DFT results

r2SCAN meta-GGA predicts that a (001) slab of RaNiSi (Pnma) (nonmagnetic calculation) has a surface energy of 0.54 J/m².
GGA-PBE predicts that a (210) slab of CsCl-type LaTl has a surface energy of 0.80 J/m².
r2SCAN+rVV10 gives the (211) surface of YPd3B (Pm-3m) a surface energy of 1.68 J/m².
r2SCAN+rVV10 gives a (130) slab of KY2CuS4 (Cmcm) (alternative slab cut) (remark: may be polar) a surface energy of 0.87 J/m².
r2SCAN+rVV10 predicts that a (10-11) slab of AlB2-type ZrB2 (P6/mmm) has a surface energy of 3.23 J/m².
r2SCAN meta-GGA gives the (331) surface of MgPd2Ga (Fm-3m) a surface energy of 1.24 J/m².
GGA-PBE predicts that the (001) surface of KCu2Au4 (P4/mmm) (another cut) has a surface energy of 0.52 J/m².
GGA-PBE gives a (010) slab of Th2Ga3 (Cmcm) a surface energy of 1.06 J/m².
r2SCAN+rVV10 gives a (001) slab of LaCoSb2 (P4/nmm) a surface energy of 1.05 J/m².
r2SCAN+rVV10 gives a (101) slab of LaIrGe (I41md) a surface energy of 1.42 J/m².
r2SCAN+rVV10 predicts that the (111) surface of CaPb3 (Pm-3m) has a surface energy of 0.60 J/m².
r2SCAN meta-GGA gives a (100) slab of Ca3IrO (Pm-3m) a surface energy of 0.80 J/m².
GGA-PBE gives a (100) slab of BaIrSi3 (I4mm) a surface energy of 0.88 J/m².
r2SCAN+rVV10 gives a (100) slab of Pb3Bi (Pm-3m) a surface energy of 0.49 J/m².
r2SCAN+rVV10 gives the (100) surface of AcTe (Fm-3m) a surface energy of 0.54 J/m².
r2SCAN+rVV10 predicts that a (01-11) slab of Th2N3H (P3m1) has a surface energy of 0.91 J/m².
GGA-PBE gives a (201) slab of SrAu3Ge (P4/nmm) a surface energy of 0.51 J/m².
r2SCAN meta-GGA gives a (0001) slab of Hf4CS (P63/mmc) a surface energy of 1.62 J/m².
r2SCAN meta-GGA gives a (0001) slab of CaY2Cu3Si3 (P-6m2) (alternative slab cut) a surface energy of 1.27 J/m².
r2SCAN+rVV10 predicts that a (110) slab of antiperovskite Sc3InB (Pm-3m) has a surface energy of 1.74 J/m².
r2SCAN+rVV10 gives a (010) slab of BC2N (Amm2) a surface energy of 0.22 J/m².
r2SCAN meta-GGA predicts that a (112) slab of LaRhP (I41md) has a surface energy of 1.11 J/m².
r2SCAN+rVV10 predicts that a (10-11) slab of hexagonal antiperovskite Ba3BiN (remark: may be polar) has a surface energy of 0.64 J/m².
r2SCAN+rVV10 gives a (111) slab of Heusler Pd2TiSn a surface energy of 1.66 J/m².
r2SCAN meta-GGA gives a (0001) slab of Ca2Si (P63/mmc) a surface energy of 0.73 J/m².
r2SCAN meta-GGA gives a (112) slab of CaRhSi3 (I4mm) a surface energy of 1.14 J/m².
r2SCAN+rVV10 predicts that the (114) surface of BaUO4 (I41/a) has a surface energy of 0.34 J/m².
GGA-PBE gives the (010) surface of ZrSiTe (Cmcm) a surface energy of 0.01 J/m².
r2SCAN+rVV10 gives the (01-12) surface of Li3YSb2 (P-3m1) a surface energy of 0.74 J/m².
r2SCAN meta-GGA predicts that the (112) surface of Ca2Pd2Ag (Immm) has a surface energy of 0.86 J/m².
r2SCAN+rVV10 predicts that a (21-30) slab of wurtzite AlN has a surface energy of 2.74 J/m².
GGA-PBE gives a (010) slab of CaPtAl2 (Cmcm) a surface energy of 0.85 J/m².